Simulation summary

## Sc3Hf2Zr3 (Immm)
r2SCAN results
number of 3d electrons per scandium atom in filled states: 1.8
centroid of the occupied Sc 3d PDOS (EF = 0): -1.16 eV
number of 5d electrons per hafnium atom in filled states: 3.1
centroid of the occupied Hf 5d PDOS (EF = 0): -1.38 eV
number of 4d electrons per zirconium atom in filled states: 3.3
centroid of the occupied Zr 4d PDOS (EF = 0): -1.18 eV